1. ruthenium aluminum boride Ru₄Al₃B₂ [P4/mmm], neutral vacant aluminum site (VAl) (next to 8 Ru), 36-atom cell, from the pure elements: DFT-LDA (remark: doubtful: it includes the strain energy of another functional's geometry) formation energy 3.84 eV
2. Ge2 P3 Sb1 Zn2 [C2]: DFT (PBEsol) bulk modulus 73 GPa
3. intermetallic Zr₂TaFe (110) [P4mm], 8.8 Å film: HSE06 hybrid DFT density of states within about 0.2 eV of the Fermi level 0.515 states/eV per atom, spin polarisation near the Fermi level -20.88 %, largest spin moment on one atom 2.694 μB
4. Zr2TaSe6 [C2/m]: rVV10 volume 25.4 Å³/atom
5. Cd1 S1 Se2 Zn2 (100) [I4̄m2], 6.0 Å film: HISS computed band gap 2.97 eV
6. Al3 Ge1 Ir1 Sn1 Y3 [P3]: r2SCAN meta-GGA lattice constant a 7.108 Å, lattice constant c 4.265 Å
7. Sr2Mg4SnGe3 [P-4m2], neutral Mg vacancy (site 3 of 3), 30-atom cell, from the pure elements: PET-OMat-S (machine-learned potential) formation energy 0.51 eV
8. barium lanthanum niobium oxide Ba₂LaNbO₆ [C2/m], niobium-site cadmium (CdNb), 1 in 4: vdW-DF-C09 (remark: doubtful: it includes the strain energy of another functional's geometry) substitution energy 10.77 eV
9. Th2S3-type Ti₂O₃, titanium-site hafnium (HfTi) (site 2 of 2), 6.25% Hf: GFN1-xTB (tight binding) computed gap between filled and empty levels 0.043 eV
10. Hf4VC5 [I4/mmm]: DFT (PBEsol) volume 11.6 Å³/atom
11. Ge1 S2 [P4₂/nmc], germanium-site cobalt (CoGe), 1 in 8: DFT (PBEsol) (remark: doubtful: the moment doesn't fit the electron count, so bands are partly filled on this k-mesh) computed gap between filled and empty levels 0.000 eV
12. tantalum selenide TaSe₂ [P6̄m2], selenium-site iodine (ISe) (site 1 of 4), 1 in 24: SCAN+rVV10 density of states within about 0.4 eV of the Fermi level 0.619 states/eV per atom
13. intermetallic Ru₂Co₂NiAl₅ (112̄0) [R3̄m], 4.1 Å film: r2SCAN meta-GGA net magnetic moment 0.33 μB/atom
14. Ag1 O4 P1 Zn1 [I4̄]: SevenNet-l3i5 (machine-learned potential) bulk modulus 71 GPa
15. F2 Mn1 S6 [C2/m], 2D slab, 2 layers: HSE06+D3 (remark: not the ground state) mean distance to the nearest neighbour 2.077 Å, height between the outermost atoms 8.800 Å, mean spacing of the layers 5.501 Å
16. C16 Al₂Cu, copper-site vanadium, 25% V: r2SCAN meta-GGA lattice constant a 6.024 Å, lattice constant c 4.917 Å, mean distance from the doped site to its 10 nearest neighbours 2.571 Å, change in volume per atom 3.265 %
17. sodium titanium nickel sulfide Na₂TiNi₂S₄ [C2/m], (010) surface plane, 3.5 Å film: HSE06 hybrid DFT electron affinity 3.99 eV
18. tungsten molybdenum carbide W₃MoC₄, film, in (100) orientation,, about 7 Å thick ({11-20} on the underlying hexagonal axes), with Nb for the outermost Mo: HSE06 hybrid DFT computed band gap 0.00 eV
19. Ge2 S3 Sb1 [P1̄], antimony-site selenium (SeSb), 1 in 6: DFT-LDA (remark: doubtful: it includes the strain energy of another functional's geometry) substitution energy 0.64 eV
20. intermetallic BaScAu [P4/nmm]: HSE12s+SOC density of states within about 0.2 eV of the Fermi level 1.074 states/eV per atom
21. intermetallic BaMgAg [P4/nmm]: r2SCAN meta-GGA lattice constant a 4.719 Å, lattice constant c 8.614 Å, density 4.665 g/cm³, mean distance to the nearest neighbour 3.107 Å, shortest distance between two atoms 2.887 Å
22. B1 Ca2 F1 N2 (001) [Pnma], 14.9 Å film: r2SCAN meta-GGA mean distance to the nearest neighbour 1.795 Å, distance between the film's outermost nuclei 16.18 Å, shortest distance between two atoms 1.323 Å
23. Zn4SSe3 [Cm], neutral S vacancy, 32-atom cell: r2SCAN+rVV10 computed widest gap near the Fermi level 2.069 eV, computed gap between filled and empty levels 2.069 eV
24. In5PAs4 [Imm2], (100) surface, 8.5 Å film: DFT-LDA electron affinity 4.33 eV